Relaxed structures from a DFT study of these cases:
- a single Co adatom on Si(111), with one CH3 on each top Si atom
- a 2-atom Co cluster on Si(111), with one CH3 on each top Si atom
- a 3-atom Co cluster on Si(111), with one CH3 on each top Si atom
- a 4-atom Co cluster on Si(111), with one CH3 on each top Si atom
- a 5-atom Co cluster on Si(111), with one CH3 on each top Si atom
- a 6-atom Co cluster on Si(111), with one CH3 on each top Si atom

They can include metastable forms and reference structures, such as a clean host or a free molecule. Learned potentials proposed many of the starting structures, and made any amorphous part.

A slab (C9Co5H36Si54, net moment 3 μB), relaxed in r2SCAN+rVV10 with the first 27 atoms held:
104
Lattice="11.531 0 0 -5.7655 9.9861 0 0 0 29.4" pbc="T T F"
H 1.919 1.111 2
H 5.762 1.111 2
H 9.606 1.111 2
H -0.003 4.44 2
H 3.841 4.44 2
H 7.684 4.44 2
H -1.925 7.769 2
H 1.919 7.769 2
H 5.762 7.769 2
Si 1.919 1.111 3.496
Si 5.762 1.111 3.496
Si 9.606 1.111 3.496
Si -0.003 4.44 3.496
Si 3.841 4.44 3.496
Si 7.684 4.44 3.496
Si -1.925 7.769 3.496
Si 1.919 7.769 3.496
Si 5.762 7.769 3.496
Si 3.841 0.002 4.28
Si 7.684 0.002 4.28
Si 11.528 0.002 4.28
Si 1.919 3.33 4.28
Si 5.762 3.33 4.28
Si 9.606 3.33 4.28
Si -0.003 6.659 4.28
Si 3.841 6.659 4.28
Si 7.684 6.659 4.28
Si 4.083 0.063 6.563
Si 1.843 3.3 6.624
Si 5.748 3.429 6.632
Si 9.455 3.391 6.613
Si 0.007 6.603 6.621
Si -3.846 6.78 6.634
Si 2.023 9.974 6.639
Si 0.056 0.04 6.655
Si 3.854 6.658 6.667
Si -0.183 2.276 7.343
Si 3.834 2.26 7.349
Si 7.592 2.201 7.43
Si -1.986 5.596 7.411
Si 0.12 8.81 7.383
Si -3.59 9.129 7.414
Si 1.909 5.5 7.454
Si 5.762 5.588 7.58
Si 3.854 8.83 7.589
Co 6.032 7.961 7.738
Co 1.542 1.233 8.456
Co -2.395 9.651 9.523
Si 3.487 2.018 9.637
Co 7.199 6.354 9.576
Si -4.291 8.532 9.578
Si -0.315 2.035 9.697
Si -2.194 5.384 9.729
Si -0.267 8.706 9.698
Co 5.403 9.711 9.724
Si 7.411 2.09 9.769
Si 1.597 5.34 9.794
Si 5.286 5.28 9.896
Si 3.384 8.659 9.877
Si 5.442 0.916 10.499
Si 9.275 0.913 10.64
Si -0.332 4.21 10.582
Si -2.338 7.561 10.56
Si 1.556 0.67 10.66
Si 3.419 4.131 10.653
Si 7.333 4.272 10.656
Si 1.503 7.517 10.687
Si 5.365 7.508 10.736
C 5.449 0.935 12.402
C 1.663 1.019 12.516
C 9.307 1.011 12.542
C -0.311 4.284 12.48
C -2.264 7.598 12.457
C 3.502 4.189 12.55
C 7.454 4.251 12.555
C 1.537 7.559 12.582
C 5.473 7.575 12.634
H 4.857 0.109 12.801
H 6.471 0.837 12.776
H 1.107 1.916 12.79
H 5.039 1.867 12.793
H -0.733 5.225 12.836
H -1.229 7.661 12.8
H -2.794 8.468 12.848
H 10.334 0.958 12.906
H 2.694 1.119 12.854
H 8.854 1.931 12.913
H -0.895 3.466 12.906
H 4.526 4.037 12.896
H 0.709 4.204 12.861
H 8.488 4.206 12.901
H 3.169 5.166 12.904
H -2.71 6.698 12.884
H 2.559 7.408 12.935
H 1.207 0.173 13.038
H 8.759 0.17 12.974
H 2.87 3.427 13.008
H 6.926 3.387 12.964
H 7.002 5.155 12.967
H 0.912 6.774 13.012
H 6.51 7.69 12.955
H 4.903 8.422 13.022
H 1.187 8.522 12.955
H 5.084 6.66 13.087

A slab (C9Co5H36Si54, net moment 5 μB), relaxed in r2SCAN+rVV10 with the first 27 atoms held:
104
Lattice="11.531 0 0 -5.7655 9.9861 0 0 0 29.4" pbc="T T F"
H 1.919 1.111 2
H 5.762 1.111 2
H 9.606 1.111 2
H -0.003 4.44 2
H 3.841 4.44 2
H 7.684 4.44 2
H -1.925 7.769 2
H 1.919 7.769 2
H 5.762 7.769 2
Si 1.919 1.111 3.496
Si 5.762 1.111 3.496
Si 9.606 1.111 3.496
Si -0.003 4.44 3.496
Si 3.841 4.44 3.496
Si 7.684 4.44 3.496
Si -1.925 7.769 3.496
Si 1.919 7.769 3.496
Si 5.762 7.769 3.496
Si 3.841 0.002 4.28
Si 7.684 0.002 4.28
Si 11.528 0.002 4.28
Si 1.919 3.33 4.28
Si 5.762 3.33 4.28
Si 9.606 3.33 4.28
Si -0.003 6.659 4.28
Si 3.841 6.659 4.28
Si 7.684 6.659 4.28
Si 3.914 0.014 6.633
Si -0.031 0.077 6.635
Si 1.873 3.31 6.649
Si 5.721 3.349 6.607
Si -0.049 6.581 6.619
Si 3.794 6.593 6.613
Si -3.93 6.843 6.589
Si 1.946 9.825 6.601
Si 9.524 3.322 6.691
Si 7.557 2.064 7.241
Si 5.78 5.589 7.353
Si 0.023 8.774 7.439
Si 3.935 8.778 7.426
Si -3.831 9.026 7.42
Si 3.843 2.216 7.459
Si 1.919 5.5 7.492
Si -2.171 5.625 7.48
Si 0.038 2.223 7.742
Co -0.251 4.508 7.674
Co 9.517 1.121 7.816
Co 7.675 4.064 8.291
Co -3.243 6.406 9.414
Co -1.476 3.101 9.546
Si 8.014 2.066 9.577
Si 6.091 5.399 9.638
Si -1.22 5.4 9.661
Si -3.567 8.73 9.736
Si 4.179 2.118 9.795
Si 2.223 5.41 9.839
Si 0.252 8.779 9.769
Si 4.115 8.755 9.773
Si 0.547 1.913 9.995
Si 6.138 1.016 10.527
Si 8.27 4.366 10.494
Si 6.074 7.612 10.512
Si 9.995 0.976 10.621
Si 4.207 4.337 10.573
Si -1.557 7.535 10.576
Si 2.176 7.659 10.565
Si 2.451 0.841 10.764
Si 0.46 4.136 10.78
C 6.085 1.006 12.433
C 7.932 4.234 12.355
C 6.071 7.592 12.415
C 9.799 0.94 12.518
C 4.17 4.349 12.478
C -1.632 7.545 12.475
C 2.149 7.669 12.473
H 7.4 3.32 12.619
C 2.408 0.835 12.66
C 0.332 4.242 12.671
H 7.357 5.09 12.711
H 5.502 0.152 12.783
H 5.626 1.913 12.828
H 3.541 3.536 12.845
H -2.164 6.666 12.841
H 5.444 6.791 12.808
H 7.082 7.454 12.804
H -2.151 8.429 12.848
H 5.686 8.54 12.798
H 9.21 0.086 12.853
H 7.087 0.92 12.853
H 9.331 1.854 12.883
H 5.169 4.215 12.896
H 8.893 4.229 12.876
H 3.763 5.286 12.861
H 1.549 6.839 12.851
H -0.626 7.544 12.9
H 3.16 7.562 12.872
H 1.729 8.596 12.867
H 1.739 0.052 13.024
H 10.79 0.864 12.974
H 2.025 1.794 13.014
H -0.163 5.163 12.984
H 3.393 0.681 13.101
H -0.242 3.398 13.059
H 1.325 4.222 13.128

A slab (C9Co5H36Si54, net moment 4.5 μB), relaxed in r2SCAN+rVV10 with the first 27 atoms held:
104
Lattice="11.531 0 0 -5.7655 9.9861 0 0 0 29.4" pbc="T T F"
H 1.919 1.111 2
H 5.762 1.111 2
H 9.606 1.111 2
H -0.003 4.44 2
H 3.841 4.44 2
H 7.684 4.44 2
H -1.925 7.769 2
H 1.919 7.769 2
H 5.762 7.769 2
Si 1.919 1.111 3.496
Si 5.762 1.111 3.496
Si 9.606 1.111 3.496
Si -0.003 4.44 3.496
Si 3.841 4.44 3.496
Si 7.684 4.44 3.496
Si -1.925 7.769 3.496
Si 1.919 7.769 3.496
Si 5.762 7.769 3.496
Si 3.841 0.002 4.28
Si 7.684 0.002 4.28
Si 11.528 0.002 4.28
Si 1.919 3.33 4.28
Si 5.762 3.33 4.28
Si 9.606 3.33 4.28
Si -0.003 6.659 4.28
Si 3.841 6.659 4.28
Si 7.684 6.659 4.28
Si 5.751 3.205 6.601
Si 1.914 3.332 6.61
Si 9.597 3.31 6.611
Si 7.548 6.524 6.629
Si -0.066 6.64 6.621
Si 3.852 6.638 6.644
Si -1.988 9.864 6.615
Si 1.908 9.874 6.61
Si 11.516 0.009 6.658
Si 3.81 2.083 7.333
Si 7.738 2.088 7.353
Si 1.897 5.638 7.422
Si -0.038 8.852 7.433
Si 0.008 2.268 7.467
Si -1.926 5.568 7.524
Si 3.849 8.945 7.549
Co 7.626 4.36 7.641
Si 5.666 5.397 7.62
Si -3.867 8.869 7.587
Co 5.742 7.588 7.712
Co 3.759 4.28 7.876
Co -3.487 6.876 8.897
Co 5.824 4.101 9.505
Si 7.638 2.596 9.639
Si 3.878 2.538 9.662
Si 0.047 2.435 9.809
Si -1.729 5.674 9.849
Si 2.049 5.816 9.77
Si 5.893 6.348 9.808
Si -0.039 9.11 9.761
Si -3.874 9.149 9.925
Si 3.745 9.294 9.889
Si 5.783 1.41 10.447
Si 7.7 4.936 10.549
Si 2.031 1.422 10.598
Si 9.527 1.562 10.595
Si 0.205 4.638 10.621
Si 3.995 4.79 10.596
Si -1.918 7.961 10.578
Si 1.889 8.046 10.586
Si 5.646 8.36 10.904
C 5.758 1.413 12.352
C 2.031 1.442 12.505
C 9.499 1.555 12.495
C 0.128 4.636 12.522
C 3.868 4.739 12.497
C 7.661 4.898 12.455
C -1.942 7.95 12.488
C 1.86 7.991 12.491
H 6.362 0.592 12.745
H 4.744 1.293 12.735
H 6.16 2.351 12.74
H 8.027 3.929 12.804
H 2.835 4.679 12.843
H 6.643 5.023 12.828
C 5.647 8.327 12.804
H 2.585 0.591 12.905
H 10.17 0.786 12.883
H 8.497 1.349 12.872
H 1.009 1.386 12.884
H 2.485 2.356 12.891
H 9.823 2.515 12.898
H 0.69 3.805 12.949
H 4.426 3.894 12.904
H -0.909 4.55 12.853
H 0.533 5.565 12.926
H -3.236 5.67 12.891
H 4.307 5.656 12.901
H -1.359 7.128 12.906
H 2.513 7.203 12.871
H 0.853 7.812 12.869
H -2.962 7.877 12.869
H -1.516 8.888 12.852
H 2.21 8.941 12.9
H 6.274 7.504 13.153
H 4.64 8.178 13.197
H 6.046 9.252 13.225

A slab (C9Co5H36Si54, net moment 4.5 μB), relaxed in r2SCAN+rVV10 with the first 27 atoms held:
104
Lattice="11.531 0 0 -5.7655 9.9861 0 0 0 29.4" pbc="T T F"
H 1.919 1.111 2
H 5.762 1.111 2
H 9.606 1.111 2
H -0.003 4.44 2
H 3.841 4.44 2
H 7.684 4.44 2
H -1.925 7.769 2
H 1.919 7.769 2
H 5.762 7.769 2
Si 1.919 1.111 3.496
Si 5.762 1.111 3.496
Si 9.606 1.111 3.496
Si -0.003 4.44 3.496
Si 3.841 4.44 3.496
Si 7.684 4.44 3.496
Si -1.925 7.769 3.496
Si 1.919 7.769 3.496
Si 5.762 7.769 3.496
Si 3.841 0.002 4.28
Si 7.684 0.002 4.28
Si 11.528 0.002 4.28
Si 1.919 3.33 4.28
Si 5.762 3.33 4.28
Si 9.606 3.33 4.28
Si -0.003 6.659 4.28
Si 3.841 6.659 4.28
Si 7.684 6.659 4.28
Si 3.804 0.01 6.625
Si 5.794 3.173 6.594
Si -1.92 3.341 6.621
Si 1.907 3.364 6.639
Si 7.53 6.509 6.641
Si -0.004 6.668 6.623
Si 3.829 6.651 6.624
Si 1.897 9.868 6.613
Si -5.751 9.962 6.655
Co -2.054 7.704 6.865
Si 7.744 2.084 7.341
Si 3.81 2.216 7.427
Si 0.006 2.233 7.464
Si 5.546 5.337 7.529
Si 1.908 5.59 7.464
Si -0.06 8.894 7.498
Si 3.842 8.908 7.508
Si -1.916 5.536 7.586
Si -3.872 8.846 7.639
Co 7.603 4.374 7.759
Co 5.758 7.549 7.761
Co -3.449 6.847 9.018
Co 5.765 4.024 9.423
Si 7.67 2.504 9.642
Si 5.891 6.249 9.744
Si 0.066 2.382 9.821
Si 3.91 2.455 9.753
Si 2.037 5.758 9.807
Si -0.02 9.057 9.825
Si -1.684 5.607 9.903
Si 3.751 9.2 9.864
Si -3.88 9.118 9.97
Si 5.807 1.331 10.521
Si 7.711 4.829 10.477
Si 9.561 1.462 10.586
Si 4.005 4.758 10.592
Si -1.91 7.901 10.622
Si 1.896 7.976 10.623
Si 2.029 1.371 10.678
Si 0.217 4.568 10.693
Si 5.639 8.26 10.879
C 5.813 1.392 12.424
C 7.624 4.773 12.391
C 9.536 1.459 12.49
C 3.934 4.734 12.493
C -1.962 7.877 12.527
C 1.876 7.957 12.528
C 2.021 1.399 12.577
C 0.167 4.555 12.594
H 7.107 3.871 12.722
H 5.21 0.571 12.82
H 6.82 1.294 12.83
H 5.391 2.33 12.788
H 8.623 4.777 12.833
H 7.073 5.634 12.777
C 5.624 8.191 12.78
H 8.923 0.644 12.88
H 10.548 1.335 12.881
H 9.138 2.4 12.876
H 3.422 3.838 12.852
H 4.936 4.742 12.923
H 3.389 5.602 12.87
H -2.657 7.121 12.894
H 1.278 7.128 12.91
H -0.975 7.661 12.941
H 2.883 7.863 12.937
H -2.285 8.846 12.913
H 1.444 8.885 12.908
H 1.362 0.614 12.955
H 3.021 1.218 12.973
H 1.666 2.352 12.97
H -0.434 3.723 12.964
H 1.165 4.479 13.026
H -0.288 5.479 12.957
H 5.029 7.348 13.133
H 6.642 8.063 13.153
H 5.213 9.104 13.216

A slab (C9Co5H36Si54, net moment 1.4 μB), relaxed in PBEsol with the first 27 atoms held:
104
Lattice="11.531 0 0 -5.7655 9.9861 0 0 0 29.4" pbc="T T F"
H 1.919 1.111 2
H 5.762 1.111 2
H 9.606 1.111 2
H -0.003 4.44 2
H 3.841 4.44 2
H 7.684 4.44 2
H -1.925 7.769 2
H 1.919 7.769 2
H 5.762 7.769 2
Si 1.919 1.111 3.496
Si 5.762 1.111 3.496
Si 9.606 1.111 3.496
Si -0.003 4.44 3.496
Si 3.841 4.44 3.496
Si 7.684 4.44 3.496
Si -1.925 7.769 3.496
Si 1.919 7.769 3.496
Si 5.762 7.769 3.496
Si 3.841 0.002 4.28
Si 7.684 0.002 4.28
Si 11.528 0.002 4.28
Si 1.919 3.33 4.28
Si 5.762 3.33 4.28
Si 9.606 3.33 4.28
Si -0.003 6.659 4.28
Si 3.841 6.659 4.28
Si 7.684 6.659 4.28
Si -0.049 0.137 6.627
Si 3.947 0.062 6.628
Si 1.88 3.349 6.647
Si 5.744 3.408 6.61
Si -0.03 6.621 6.606
Si 3.759 6.609 6.619
Si -3.943 6.907 6.592
Si 1.996 9.842 6.6
Si 9.561 3.306 6.664
Si 7.564 2.085 7.206
Si -2.207 5.618 7.428
Si 5.774 5.639 7.355
Si 0.054 8.807 7.445
Si 3.971 8.798 7.45
Si -3.816 9.104 7.397
Si 3.874 2.266 7.461
Co -0.259 4.568 7.565
Si 1.901 5.511 7.589
Co 9.566 1.191 7.777
Si 0.082 2.275 7.765
Co 7.679 4.1 8.243
Co -3.17 6.415 9.371
Si 8.116 2.065 9.513
Co -1.414 3.172 9.468
Si -1.037 5.431 9.539
Si 6.162 5.394 9.613
Si -3.466 8.742 9.685
Si 4.292 2.142 9.784
Si 4.188 8.745 9.777
Si 0.337 8.772 9.769
Si 2.285 5.384 9.906
Si 0.649 1.855 9.973
Si 8.388 4.39 10.409
Si 6.252 1.032 10.501
Si -1.491 7.505 10.545
Si 6.207 7.61 10.496
Si 10.102 0.993 10.574
Si 4.304 4.35 10.613
Si 2.257 7.645 10.601
Si 2.598 0.831 10.748
Si 0.494 4.059 10.778
C 8.037 4.296 12.269
C 6.228 1.067 12.407
C -1.554 7.519 12.441
C 6.222 7.647 12.399
C 9.889 1.008 12.473
H 7.542 3.353 12.544
C 4.326 4.392 12.516
C 2.232 7.735 12.506
C 2.579 0.849 12.645
H 7.418 5.142 12.603
C 0.348 4.22 12.664
H 5.858 8.629 12.744
H 5.623 0.232 12.793
H 9.287 0.156 12.824
H 7.246 0.966 12.811
H 9.413 1.941 12.813
H 5.799 2.007 12.787
H 9.004 4.339 12.798
H -2.099 6.646 12.83
H 5.573 6.87 12.831
H -4.289 7.505 12.789
H -2.061 8.428 12.803
H 10.883 0.94 12.946
H 3.633 3.639 12.925
H 5.33 4.187 12.916
H -0.137 5.168 12.944
H 4.006 5.381 12.882
H 1.601 6.936 12.927
H -0.533 7.515 12.856
H 3.252 7.604 12.903
H 1.851 8.703 12.865
H 1.867 0.108 13.039
H 2.253 1.849 12.98
H 3.57 0.655 13.081
H -0.235 3.389 13.089
H 1.353 4.208 13.119

A slab (C9Co5H36Si54, net moment 1 μB), relaxed in rev-vdW-DF2 with the first 27 atoms held:
104
Lattice="11.531 0 0 -5.7655 9.9861 0 0 0 29.4" pbc="T T F"
H 1.919 1.111 2
H 5.762 1.111 2
H 9.606 1.111 2
H -0.003 4.44 2
H 3.841 4.44 2
H 7.684 4.44 2
H -1.925 7.769 2
H 1.919 7.769 2
H 5.762 7.769 2
Si 1.919 1.111 3.496
Si 5.762 1.111 3.496
Si 9.606 1.111 3.496
Si -0.003 4.44 3.496
Si 3.841 4.44 3.496
Si 7.684 4.44 3.496
Si -1.925 7.769 3.496
Si 1.919 7.769 3.496
Si 5.762 7.769 3.496
Si 3.841 0.002 4.28
Si 7.684 0.002 4.28
Si 11.528 0.002 4.28
Si 1.919 3.33 4.28
Si 5.762 3.33 4.28
Si 9.606 3.33 4.28
Si -0.003 6.659 4.28
Si 3.841 6.659 4.28
Si 7.684 6.659 4.28
Si 3.941 0.004 6.645
Si -0.031 0.099 6.645
Si 5.727 3.376 6.614
Si -0.03 6.582 6.625
Si 3.758 6.606 6.64
Si -3.944 6.839 6.586
Si 1.986 9.847 6.62
Si 1.902 3.31 6.665
Si 9.569 3.302 6.662
Si 7.562 2.094 7.271
Si 5.758 5.598 7.392
Si -3.816 9.026 7.434
Si 3.884 2.201 7.493
Si -2.243 5.601 7.541
Si 0.063 8.764 7.475
Si 3.968 8.789 7.501
Co -0.278 4.554 7.616
Si 1.917 5.466 7.619
Co 9.574 1.189 7.769
Si 0.097 2.244 7.796
Co 7.758 4.018 8.455
Si 8.164 1.954 9.603
Co -1.374 3.102 9.587
Si -1.005 5.365 9.641
Co -3.145 6.328 9.567
Si 6.187 5.313 9.663
Si -3.454 8.653 9.741
Si 4.307 2.058 9.829
Si 0.357 8.696 9.813
Si 4.217 8.668 9.842
Si 2.321 5.314 9.945
Si 0.662 1.787 10.014
Si 6.268 0.945 10.562
Si 8.457 4.294 10.592
Si 6.224 7.516 10.581
Si 10.138 0.895 10.692
Si 4.327 4.263 10.666
Si -1.45 7.447 10.664
Si 2.281 7.567 10.656
Si 2.6 0.75 10.795
Si 0.554 3.982 10.867
C 8.06 4.163 12.447
C 6.221 0.939 12.478
C 6.204 7.524 12.494
C 9.974 0.889 12.605
C 4.305 4.26 12.582
C -1.495 7.474 12.571
C 2.246 7.615 12.573
C 2.545 0.752 12.702
H 7.586 3.208 12.705
H 5.624 0.088 12.837
C 0.413 4.129 12.764
H 7.416 4.987 12.783
H 7.233 0.838 12.892
H 5.775 1.86 12.879
H 3.621 3.48 12.945
H 5.559 6.727 12.89
H 7.215 7.379 12.901
H -2.038 8.357 12.937
H 5.818 8.485 12.865
H 9.379 0.035 12.956
H 2.177 1.731 13.046
H 9.505 1.813 12.969
H 5.3 4.06 13.003
H 9.015 4.225 12.994
H 3.954 5.225 12.974
H -2.005 6.581 12.959
H 1.616 6.805 12.968
H -0.478 7.507 12.988
H 3.262 7.473 12.971
H 1.861 8.568 12.96
H 10.974 0.815 13.059
H -0.097 5.059 13.054
H -3.917 9.97 13.067
H 3.528 0.581 13.159
H -0.148 3.281 13.181
H 1.414 4.139 13.222

A slab (C9Co5H36Si54, net moment 0.3 μB), relaxed in PBEsol with the first 27 atoms held:
104
Lattice="11.531 0 0 -5.7655 9.9861 0 0 0 29.4" pbc="T T F"
H 1.919 1.111 2
H 5.762 1.111 2
H 9.606 1.111 2
H -0.003 4.44 2
H 3.841 4.44 2
H 7.684 4.44 2
H -1.925 7.769 2
H 1.919 7.769 2
H 5.762 7.769 2
Si 1.919 1.111 3.496
Si 5.762 1.111 3.496
Si 9.606 1.111 3.496
Si -0.003 4.44 3.496
Si 3.841 4.44 3.496
Si 7.684 4.44 3.496
Si -1.925 7.769 3.496
Si 1.919 7.769 3.496
Si 5.762 7.769 3.496
Si 3.841 0.002 4.28
Si 7.684 0.002 4.28
Si 11.528 0.002 4.28
Si 1.919 3.33 4.28
Si 5.762 3.33 4.28
Si 9.606 3.33 4.28
Si -0.003 6.659 4.28
Si 3.841 6.659 4.28
Si 7.684 6.659 4.28
Si 5.827 3.186 6.603
Si 9.58 3.329 6.602
Si 1.915 3.353 6.638
Si -0.004 6.701 6.603
Si 3.877 6.668 6.628
Si 2.025 9.873 6.612
Si 5.741 9.929 6.65
Si -1.932 9.961 6.6
Si 7.698 6.59 6.651
Si 7.731 2.087 7.391
Si -0.016 2.223 7.438
Si 3.829 2.203 7.41
Si 1.915 5.592 7.441
Si 0.039 8.942 7.427
Si 5.648 5.385 7.501
Co -1.926 7.768 7.543
Si -1.822 5.506 7.602
Si -3.843 8.897 7.595
Co 7.683 4.433 7.664
Co 5.826 7.606 7.718
Si 3.872 8.86 7.665
Co -3.6 6.716 9.128
Co 5.734 4.088 9.368
Si 3.751 2.33 9.738
Si 7.419 2.434 9.672
Si 5.735 6.295 9.729
Si -0.089 2.283 9.784
Si 1.963 5.68 9.785
Si -0.245 8.913 9.752
Si -1.819 5.435 9.904
Si -4.234 8.848 9.917
Si 3.467 9.208 9.959
Si 1.849 1.155 10.55
Si 5.614 1.169 10.522
Si 7.56 4.77 10.486
Si 9.36 1.484 10.61
Si 3.893 4.576 10.551
Si -2.133 7.762 10.561
Si 1.661 7.871 10.624
Si 0.152 4.46 10.665
Si 5.291 8.192 10.991
C 5.65 1.23 12.426
C 7.462 4.789 12.393
C 1.876 1.195 12.452
C 9.403 1.523 12.513
C 3.848 4.596 12.457
C -2.163 7.791 12.468
C 1.619 7.832 12.525
C 0.125 4.431 12.566
H 7.026 3.838 12.741
H 6.814 5.607 12.75
H 5.009 0.44 12.849
H 2.878 0.954 12.839
H 6.67 1.085 12.814
H 1.595 2.192 12.827
H 5.281 2.203 12.786
H 3.302 3.716 12.835
H 3.334 5.497 12.826
H -2.932 7.102 12.85
H -2.399 8.802 12.833
H 1.163 0.462 12.863
H 8.729 0.761 12.935
H 10.422 1.313 12.878
H 9.094 2.507 12.897
H -0.469 3.581 12.933
H 4.862 4.572 12.881
H 8.457 4.902 12.85
H -0.338 5.355 12.949
H 0.964 7.03 12.897
H -1.189 7.493 12.886
H 2.628 7.661 12.933
C 5.352 8.14 12.891
H 1.249 8.791 12.92
H 1.141 4.358 12.985
H 6.389 8.008 13.239
H 4.756 7.296 13.272
H 4.953 9.068 13.329

A slab (C9Co5H36Si54, net moment 0.1 μB), relaxed in rev-vdW-DF2 with the first 27 atoms held:
104
Lattice="11.531 0 0 -5.7655 9.9861 0 0 0 29.4" pbc="T T F"
H 1.919 1.111 2
H 5.762 1.111 2
H 9.606 1.111 2
H -0.003 4.44 2
H 3.841 4.44 2
H 7.684 4.44 2
H -1.925 7.769 2
H 1.919 7.769 2
H 5.762 7.769 2
Si 1.919 1.111 3.496
Si 5.762 1.111 3.496
Si 9.606 1.111 3.496
Si -0.003 4.44 3.496
Si 3.841 4.44 3.496
Si 7.684 4.44 3.496
Si -1.925 7.769 3.496
Si 1.919 7.769 3.496
Si 5.762 7.769 3.496
Si 3.841 0.002 4.28
Si 7.684 0.002 4.28
Si 11.528 0.002 4.28
Si 1.919 3.33 4.28
Si 5.762 3.33 4.28
Si 9.606 3.33 4.28
Si -0.003 6.659 4.28
Si 3.841 6.659 4.28
Si 7.684 6.659 4.28
Si 5.813 3.187 6.605
Si 9.575 3.326 6.614
Si 0.001 6.702 6.615
Si 3.867 6.666 6.638
Si 2.004 9.895 6.629
Si -1.938 9.967 6.612
Si 1.913 3.357 6.653
Si 7.69 6.599 6.656
Si 5.747 9.944 6.663
Si 7.716 2.103 7.442
Si 3.823 2.203 7.439
Si -0.016 2.236 7.471
Si 5.617 5.371 7.544
Si 1.915 5.593 7.475
Co -1.942 7.765 7.53
Si 0.033 8.944 7.468
Si -1.812 5.502 7.629
Co 7.675 4.462 7.657
Co 5.821 7.593 7.737
Si -3.854 8.917 7.652
Si 3.865 8.876 7.665
Co -3.575 6.733 9.179
Co 5.775 4.102 9.441
Si 7.444 2.415 9.747
Si -0.064 2.31 9.833
Si 3.797 2.335 9.783
Si 1.993 5.681 9.833
Si 5.768 6.302 9.784
Si -0.196 8.906 9.813
Si -1.799 5.437 9.938
Si -4.155 8.915 9.994
Si 3.53 9.204 9.988
Si 1.882 1.215 10.629
Si 5.642 1.154 10.598
Si 3.922 4.583 10.617
Si 7.601 4.766 10.572
Si -2.095 7.777 10.63
Si 9.4 1.476 10.664
Si 0.169 4.487 10.727
Si 1.721 7.878 10.676
Si 5.365 8.21 11.036
C 5.668 1.232 12.511
C 1.898 1.253 12.54
C 3.868 4.606 12.533
C 7.518 4.784 12.49
C -2.118 7.797 12.546
C 9.438 1.501 12.578
C 0.13 4.467 12.639
C 1.681 7.856 12.587
H 7.077 3.84 12.842
H 5.038 0.441 12.944
H 1.173 0.529 12.942
H 2.89 0.992 12.932
H 6.686 1.102 12.901
H 10.459 1.324 12.945
H 1.631 2.247 12.925
H 5.29 2.203 12.863
H 3.336 3.724 12.918
H 8.518 4.885 12.936
H 3.343 5.501 12.9
H 6.886 5.607 12.857
H -2.923 7.158 12.932
C 5.417 8.146 12.946
H -2.293 8.819 12.911
H 8.789 0.716 12.993
H 9.096 2.47 12.969
H -0.451 3.612 13.009
H 4.88 4.601 12.959
H -0.349 5.383 13.012
H 1.02 7.067 12.97
H -1.166 7.446 12.965
H 2.685 7.685 12.999
H 1.317 8.82 12.972
H 1.141 4.413 13.067
H 4.837 7.29 13.321
H 6.454 8.03 13.294
H 5.003 9.061 13.393

A slab (C9Co6H36Si54, net moment 2 μB), relaxed in r2SCAN+rVV10 with the first 27 atoms held:
105
Lattice="11.531 0 0 -5.7655 9.9861 0 0 0 29.4" pbc="T T F"
H 1.919 1.111 2
H 5.762 1.111 2
H 9.606 1.111 2
H -0.003 4.44 2
H 3.841 4.44 2
H 7.684 4.44 2
H -1.925 7.769 2
H 1.919 7.769 2
H 5.762 7.769 2
Si 1.919 1.111 3.496
Si 5.762 1.111 3.496
Si 9.606 1.111 3.496
Si -0.003 4.44 3.496
Si 3.841 4.44 3.496
Si 7.684 4.44 3.496
Si -1.925 7.769 3.496
Si 1.919 7.769 3.496
Si 5.762 7.769 3.496
Si 3.841 0.002 4.28
Si 7.684 0.002 4.28
Si 11.528 0.002 4.28
Si 1.919 3.33 4.28
Si 5.762 3.33 4.28
Si 9.606 3.33 4.28
Si -0.003 6.659 4.28
Si 3.841 6.659 4.28
Si 7.684 6.659 4.28
Si 9.471 3.393 6.521
Si 5.721 3.294 6.647
Si 0.074 6.641 6.579
Si -3.796 6.697 6.649
Si 1.897 9.964 6.554
Si 0.08 0.016 6.656
Si 1.946 3.275 6.685
Si 3.97 6.634 6.718
Si -1.914 9.96 6.693
Si 7.654 2.184 7.325
Si -1.865 5.567 7.333
Si 1.997 5.54 7.42
Si 0.045 8.825 7.385
Si -0.229 2.435 7.518
Si 5.933 5.472 7.506
Si 3.7 8.857 7.542
Si 3.859 2.165 7.586
Si -3.814 8.871 7.586
Co 10.595 0.554 8.58
Co 0.946 3.977 8.778
Si 8.582 1.716 9.446
Si -1.045 5.023 9.462
Si 0.977 1.567 9.634
Si 0.787 8.481 9.621
Co 2.865 2.697 9.848
Si 2.645 5.098 9.795
Si 6.543 5.063 9.794
Co -4.753 9.37 9.838
Co 2.922 9.404 9.808
Si 4.787 1.657 9.9
Co -0.931 2.719 9.884
Si -2.856 8.341 9.931
Si 4.822 8.376 9.872
Si 8.616 3.895 10.525
Si -0.913 7.142 10.557
Si 6.816 0.588 10.662
Si 4.662 3.956 10.716
Si 2.712 7.297 10.703
Si 6.705 7.201 10.817
Si 2.844 0.571 10.892
Si 10.56 0.609 10.941
Si 0.969 3.553 10.965
C 8.471 3.974 12.419
C 6.642 0.702 12.549
C -0.978 7.171 12.452
C 4.675 4.072 12.615
C 2.702 7.258 12.602
C 6.658 7.192 12.717
C 2.858 0.562 12.79
C 10.566 0.583 12.837
H 7.896 3.119 12.781
C 0.921 3.955 12.806
H 7.974 4.881 12.764
H -1.646 6.396 12.834
H -1.339 8.14 12.804
H 6.113 1.603 12.865
H -2.067 3.922 12.868
H 0.015 7.01 12.873
H 0.328 9.82 12.92
H 7.633 0.699 13.007
H 4.089 3.255 13.04
H 5.692 4.009 13.008
H 0.264 4.807 12.99
H 4.242 5.012 12.961
H 2.213 6.379 13.022
H 3.735 7.278 12.961
H 2.211 8.157 12.983
H 6.061 6.371 13.116
H -3.865 7.11 13.13
H 6.236 8.134 13.071
H 0.048 0.717 13.221
H 3.874 0.661 13.177
H 2.279 1.402 13.18
H 9.947 1.402 13.212
H 1.908 4.171 13.214
H -3.337 9.625 13.185
H 4.402 9.627 13.22
H 0.5 3.096 13.334
